Simulation summary

1. NbSSe (Pm): vdW-DF2 atomic volume 23.6 Å³ per atom
2. pyrite-type GeN$_2$, P = 5 GPa: SevenNet-l3i5 (machine-learned potential) atomic volume 8.8 Å³ per atom